Computed values

Sr$_{2}$Ca$_{6}$IrPd (Fm$\bar{3}$m), neutral native palladium interstitial (Pd$_\text{i}$), 30-atom simulation cell by GGA-PBEsol => near-Fermi-level density of states (DOS, window half-width ≈ 0.4 eV) 0.682 states/eV per atom
TaRhNiZn (I$\bar{4}$m2) by r²SCAN (remark: doubtful: the average over energy may be far from the value at the Fermi level itself, and can even change the other way) => near-Fermi-level density of states (DOS, window half-width ≈ 0.4 eV) 0.564 states/eV per atom
BaPd5 (P6/mmm) by r²SCAN => near-Fermi-level density of states (DOS, window half-width ≈ 0.4 eV) 0.833 states/eV per atom
CoNb$_{3}$S$_{6}$ (P6$_{3}$22), antimony at the niobium position (Sb$_\text{Nb}$) (site 1 of 2), substitution level 1/12 by BEEF-vdW (remark: doubtful: a missing or small moment may come from starting with too little spin, or none) => near-Fermi-level density of states (DOS, window half-width ≈ 0.4 eV) 0.539 states/eV per atom
HfPtAl (P31m), neutral platinum-on-aluminum antisite defect (Pt$_\text{Al}$), 27-atom simulation cell by HSE => near-Fermi-level density of states (DOS, window half-width ≈ 0.4 eV) 0.372 states/eV per atom
TaSn$_{2}$ (P3$_{1}$12) by r²SCAN => near-Fermi-level density of states (DOS, window half-width ≈ 0.4 eV) 0.401 states/eV per atom
CaLaPt$_{4}$ (F$\bar{4}$3m), neutral missing calcium atom (V$_\text{Ca}$), 24-atom simulation cell by MS1 => near-Fermi-level density of states (DOS, window half-width ≈ 0.4 eV) 0.587 states/eV per atom
Zr$_{4}$Ag (I4/mmm), gold at the silver position (Au$_\text{Ag}$), substitution level 1/5 by GGA-PBEsol => near-Fermi-level density of states (DOS, window half-width ≈ 0.4 eV) 0.951 states/eV per atom
CaAg$_{2}$Zn$_{2}$ (I4/mmm), neutral missing calcium atom (V$_\text{Ca}$), 25-atom simulation cell by MS-B86bl => near-Fermi-level density of states (DOS, window half-width ≈ 0.4 eV) 0.413 states/eV per atom
CoPt$_{4}$Ni$_{2}$Cu (P4mm) by LDA => near-Fermi-level density of states (DOS, window half-width ≈ 0.4 eV) 1.314 states/eV per atom, spin polarization near E$_{F}$ -27.41 %, max. atomic spin moment m$_{s}$ 1.806 Bohr magnetons
ScNbAs (P4/nmm) by r²SCAN => near-Fermi-level density of states (DOS, window half-width ≈ 0.4 eV) 0.598 states/eV per atom
Ag2ClF2 (Fddd), Te substituting for Cl, 1 in 6 by r²SCAN => near-Fermi-level density of states (DOS, window half-width ≈ 0.4 eV) 0.489 states/eV per atom
Hf2AgCu (P4mm), neutral Cu vacancy, 32-atom cell by HSE03 => near-Fermi-level density of states (DOS, window half-width ≈ 0.4 eV) 0.460 states/eV per atom
TiMnFeAl (F$\bar{4}$3m) by AM05 => near-Fermi-level density of states (DOS, window half-width ≈ 0.4 eV) 0.981 states/eV per atom, spin polarization near E$_{F}$ -64.76 %, max. atomic spin moment m$_{s}$ 1.808 Bohr magnetons
ScZn$_{2}$ (P6$_{3}$/mmc), neutral scandium-on-zinc antisite defect (Sc$_\text{Zn}$) (12-fold site), 36-atom simulation cell by r²SCAN => near-Fermi-level density of states (DOS, window half-width ≈ 0.4 eV) 0.754 states/eV per atom
SrIr$_{2}$B$_{2}$ (Fddd), carbon at the boron position (C$_\text{B}$), substitution level 1/12 by optB88-vdW => near-Fermi-level density of states (DOS, window half-width ≈ 0.4 eV) 0.209 states/eV per atom